Simulation summary

With optB88-vdW//r2SCAN+rVV10, we obtain for pentakis(dimethylamido)tantalum adsorbed on bare ruthenium(0001) (1.01 nm² surface unit cell) (remark: not checked against measurements) a molecular adsorption energy, E(surface + molecule) − E(surface) − E(molecule) of -1.60 eV.
With HSE06-D3(BJ)//r2SCAN+rVV10, we obtain for hexanethiol adsorbed on amorphous SiO2 film surface with an areal OH density of 4.1/nm² (1.45 nm² surface unit cell) (remark: not checked against measurements; one patch of a glass that a learned potential made; the slab has a lower form) a molecular adsorption energy, E(surface + molecule) − E(surface) − E(molecule) of -1.16 eV.
Calculations on MoOCl4 adsorbed on a full inhibitor layer of ethanol (bound by EtOH + OH* → C2H5O* + H2O; 5.4 per nm²) on amorphous Al2O3 film surface with an areal OH density of 7.2/nm² (1.11 nm² surface unit cell) with HSE06-D3(BJ)//r2SCAN+rVV10 (remark: not checked against measurements; one patch of a glass that a learned potential made; the slab has a lower form) yield a molecular adsorption energy, E(surface + molecule) − E(surface) − E(molecule) of -0.52 eV.
Calculations on bis(cyclopentadienyl)dimethylhafnium adsorbed on a full inhibitor layer of aniline (bound by aniline + OH* → C6H6N* + H2O; 4.2 per nm²) on amorphous HfO2 with 6.7 OH per nm² (1.19 nm² cell) with optB88-vdW//r2SCAN+rVV10 (remark: not checked against measurements; one patch of a glass that a learned potential made) yield a molecular adsorption energy, E(surface + molecule) − E(surface) − E(molecule) of -0.85 eV.
Calculations on MoCl5 adsorbed on a full inhibitor layer of pinacolborane (bound by HBpin + H* → BC6H12O2* + H2; 1.7 per nm²) on a-Si3N4 with 4.3 NH2/nm² and 4.3 NH/nm² (1.16 nm² surface unit cell) with r2SCAN+rVV10 (remark: not checked against measurements; one patch of a glass that a learned potential made; the slab has a lower form) yield a molecular adsorption energy, E(surface + molecule) − E(surface) − E(molecule) of -0.92 eV.
With optB88-vdW//r2SCAN+rVV10, we obtain for tetrakis(dimethylamido)zirconium adsorbed on a full inhibitor layer of (dimethylamino)trimethylsilane (bound by SiMe3(NMe2) → SiC5H14N* + ½ H2; 2.0 per nm²), less one molecule per cell, on bare tungsten(110) (1.48 nm² surface unit cell) (remark: not checked against measurements) a molecular adsorption energy, E(surface + molecule) − E(surface) − E(molecule) of -1.88 eV.
With r2SCAN+rVV10, we obtain for tricarbonyl(2,3-dimethylbutadiene)ruthenium adsorbed on a full inhibitor layer of butanal (bound by butanal → C4H7O* + ½ H2; 5.6 per nm²) on bare TiN(100) slab (1.78 nm² surface unit cell) (remark: not checked against measurements) a molecular adsorption energy, E(surface + molecule) − E(surface) − E(molecule) of -0.61 eV.